Computed values

At the SevenNet-0 (machine-learned potential) level, Co2CuSn (F-43m) (at 1.5 GPa) shows a V/N of 13 A^3/atom.

At the PBEsol level, In3GaO6 (R3, No. 146) (-1.6% biaxial strain in the (10-10) plane) (remark: doubtful) shows a hole effective mass (harmonic mean over directions) of 2.634 m0.

According to PBE, PbSi4Ge5 (I-4m2, No. 119) (-1% biaxial strain in the (001) plane) has a V/N of 24 A^3/atom.

At the PW91 level, BaSnO2 (R3m, No. 160) shows a calculated E_g of 1.8 eV.

According to PBE, B2 CsCl has a calculated E_g of 5.0 eV. When it is measured, the band gap is 8.2 eV.

According to PBEsol, Mg6S5Se (P3m1) has a formation energy per atom of -1.4 eV per atom.

According to PBE, ZrTa2TiSi4 (Pmmm, No. 47) (at 6 GPa) has a V/N of 16 A^3/atom.

At the PBEsol level, CaMnBi2 (P4/nmm, No. 129) (-1% biaxial strain in the (110) plane) shows a magnetization M of 0.0 Bohr magnetons per atom.

At the LDA level, δ-Ni3Sb shows a N(E) within ~0.2 eV of E_F of 0.780 states/eV per atom.

According to PBE+D3(BJ), KI (P63/mmc) has a minimum optical phonon frequency ω_min at the Γ point (imaginary modes negative) of 51.84 cm^-1.

According to HSE06@PBE, GaAlN2 (P3m1, No. 156) (+1.6% biaxial strain in the (0001) plane) has a calculated E_g of 3.8 eV.

At the r²SCAN level, BaLa2TiO6 (R32, No. 155) (at 4 GPa) shows a calculated E_g (direct) of 2.562 eV.

According to PBE, Pb2GaSbO6 (P4/mmm) (+2% biaxial strain in the (100) plane, other dimensions held) has a mean nearest-neighbor separation of 2.152 Å, a minimum first-shell coordination distance d_min of Ga of 2.001 Å and a longest Ga–neighbour distance in the first coordination sphere of 2.143 Å.

According to r²SCAN, HfTi3O8 (C2/m, No. 12) (+1.5% uniaxial strain along [001]) (remark: doubtful) has an electron band mass of 0.98 m0.

At the LDA level, GaBP2 (R3m, No. 160) shows a minimum optical phonon frequency ω_min at the Γ point (imaginary modes negative) of 127.3 cm^-1.

According to PBEsol, NbMo (Cmmm, No. 65) (+3% biaxial strain in the (100) plane) has a N(E) within ~0.2 eV of E_F of 0.679 states/eV per atom, a ⟨v_F⟩ of 6.979 10⁵ m/s, a strain energy E_s of 35.54 meV atom⁻¹ and a mean in-plane stress σ_∥ (positive = tensile) of 11.60 GPa.